{"formula": "Si₃N₄/Al₀.₂₅Ga₀.₇₅N structure with polar interfaces", "case": "N dangling bond (backed by two Si and one Al) (charge -1; 1.1 Å into the amorphous Si3N4 from the interface at the metal face (0001) of Al0.25Ga0.75N; nearest its centre are N at 0.0 Å, Si at 1.7 Å and Si at 1.7 Å) in a stack", "xc": "PBEsol on HSE06 geometries", "remark": "atoms' shifts narrowly missed their lab check; one small model of the interface", "defect-induced N 1s core-level binding-energy shift without final-state effects, for an individual atom 0.0 Å from the defect centre [eV]": -2.19, "initial-state contribution to the defect-induced Si 2p binding-energy shift ΔEB of an individual atom 1.7 Å from the defect center (algebraically lower of 2 distinct shifts at that distance) [eV]": -0.90, "defect-induced Si 2p core-level binding energy shift (initial-state approximation, single atom at 1.7 Å from the defect centre, higher-valued of 2 groups there) [eV]": -0.77, "defect-induced Al 2p core-level binding-energy shift without final-state effects, for an individual atom 1.9 Å from the defect centre [eV]": -0.72, "defect-induced N 1s core-level binding-energy shift without final-state effects, for an individual atom 2.7 Å from the defect centre [eV]": -0.70, "defect-induced N 1s core-level binding energy shift (initial-state approximation, mean of 2 atoms at 2.8 Å from the defect centre) [eV]": -0.52}
{"formula": "SiO2 on Si3N4", "case": "Si dangling bond (backed by three N) with Al in place of the Si (charge 0; 1.8 Å into the amorphous Si3N4 from the interface; nearest its centre are Al at 0.0 Å, N at 1.8 Å and N at 1.8 Å) in a stack", "xc": "PBEsol on HSE06 geometries", "remark": "atoms' shifts narrowly missed their lab check; one small model of the interface", "defect-induced N 1s core-level binding energy shift (initial-state approximation, single atom at 1.8 Å from the defect centre, 3rd highest in value of 3 groups there) [eV]": -0.39, "defect-induced chemical shift of the nitrogen 1s binding energy (initial state, one atom, 2nd highest value among 3 environments at 1.8 Å from the defect centre) [eV]": -0.26, "initial-state N 1s core-electron binding energy shift (ΔCEBE) induced by the defect on one atom lying 1.8 Å from its centre, the highest in value of 3 classes at that radius [eV]": -0.09, "defect-induced Si 2p core-level binding-energy shift without final-state effects, for an individual atom 2.8 Å from the defect centre [eV]": -0.03, "defect-induced Si 2p core-level binding energy shift (initial-state approximation, mean of 2 atoms at 2.9 Å from the defect centre) [eV]": -0.04, "defect-induced O 1s core-level binding-energy shift without final-state effects, for an individual atom 3.2 Å from the defect centre [eV]": 0.22}